Calculated properties

Within hybrid DFT (HSE06), a substitutional phosphorus impurity at the oxygen site (P_O) (site 4 of 6) in monoclinic aluminum niobium oxide (AlNbO4) in P2, No. 3 (1/24 substitution) is found to have a theoretical largest gap near EF of 2.229 eV, a theoretical E_gap (HOMO-LUMO) of 2.229 eV and a total magnetization of the cell of 1 μ_B.
TiVO4 in Pca21 was studied in hybrid DFT (HSE06) (remark: doubtful: the cells may differ in a second way, such as a distortion that only some of them made, so their differences needn't come from the stated change), where its theoretical largest gap near EF equals 2.442 eV and its theoretical E_gap (HOMO-LUMO) equals 2.442 eV.
A neutral vacancy on the oxygen sublattice (V_O) in trigonal Ba3OS2 in P-3m1, No. 164 (simulation box of 24 atoms) was studied in DFT (r2SCAN) (remark: doubtful: the moment doesn't fit the electron count, so bands are partly filled on this k-mesh), where its theoretical largest gap near EF equals 1.440 eV and its theoretical E_gap (HOMO-LUMO) equals 0.000 eV.
orthorhombic magnesium lanthanum niobium nitride (Mg2LaNbN4) in Pmn2_1, No. 31 was studied in DD-RSH-CAM, where its theoretical largest gap near EF equals 3.979 eV and its theoretical E_gap (HOMO-LUMO) equals 3.979 eV.
Ga substituting for Si (site 2 of 5) in GeSi5 in P-6m2 (1 in 40) was studied in DD-r2SCANH (remark: doubtful), where its theoretical largest gap near EF equals 0.468 eV, its total magnetization of the cell equals 0.000 μ_B and its largest single-site spin moment (m_max) equals 0.000 μ_B.
Within DFT (r2SCAN), neutral antisite sulfur on the magnesium sublattice (S_Mg) in rhombohedral magnesium chromium cobalt sulfide (Mg2CrCo3S8) in R-3m, No. 166 (simulation box of 28 atoms) (remark: not the ground state; doubtful: the moment doesn't fit the electron count, so bands are partly filled on this k-mesh) is found to have a theoretical largest gap near EF of 0.547 eV and a theoretical E_gap (HOMO-LUMO) of 0.000 eV.
A neutral O vacancy (3-fold site) in NiVO4 in C2/c (36-atom cell) was studied in HISS, where its theoretical largest gap near EF equals 1.449 eV, its theoretical E_gap (HOMO-LUMO) equals 1.449 eV, its total magnetization of the cell equals 8 μ_B and its largest single-site spin moment (m_max) equals 1.661 μ_B.
monoclinic Cs2IrF2Br4 in C2/m, No. 12 was studied in vdW-DF-C09, where its theoretical largest gap near EF equals 1.421 eV and its theoretical E_gap (HOMO-LUMO) equals 0.000 eV.
Within DFT (r2SCAN), rutile-type ZrO2 in P4_2/mnm, No. 136 is found to have a theoretical largest gap near EF of 4.103 eV and a theoretical E_gap (HOMO-LUMO) of 4.103 eV. Experimentally, ZrO2 (phase not stated) has a band gap of 5.8 eV (indirect).
low-pressure Mg3BN3 was studied in DFT (r2SCAN), where its theoretical largest gap near EF equals 1.820 eV and its theoretical E_gap (HOMO-LUMO) equals 1.820 eV.
A substitutional phosphorus impurity at the oxygen site (P_O) (site 3 of 3) in hexagonal perovskite Ba5Nb4O15 (1/15 substitution) was studied in DFT-PBEsol, where its theoretical largest gap near EF equals 0.309 eV and its theoretical E_gap (HOMO-LUMO) equals 0.000 eV. In the lab, undoped Ba5Nb4O15 (layered perovskite, P-3m1) shows a band gap of 3.85 eV.
rhombohedral lithium indium lead oxide (LiInPb2O6) in R3, No. 146 was studied in DFT (r2SCAN), where its theoretical largest gap near EF equals 0.931 eV and its theoretical E_gap (HOMO-LUMO) equals 0.931 eV.
V substituting for Zn (site 1 of 2) in MgCdZn2Te4 in I-4 (1 in 8) was studied in DFT-PBEsol (remark: doubtful), where its theoretical largest gap near EF equals 0.527 eV.
orthorhombic ordered Cs0.75K0.25Cl in Cmmm, No. 65 was studied in hybrid DFT (HSE06), where its theoretical largest gap near EF equals 6.081 eV and its theoretical E_gap (HOMO-LUMO) equals 6.081 eV.
Within SCAN+rVV10, monoclinic CaB2N4H16 in C2/m, No. 12 is found to have a theoretical largest gap near EF of 6.093 eV and a theoretical E_gap (HOMO-LUMO) of 6.093 eV.
A neutral S vacancy (next to 1 Cd, 2 Hg and 1 Zn) in Cd2HgZnS4 in P1 (32-atom cell) was studied in hybrid DFT (HSE06), where its theoretical largest gap near EF equals 2.297 eV and its theoretical E_gap (HOMO-LUMO) equals 2.297 eV.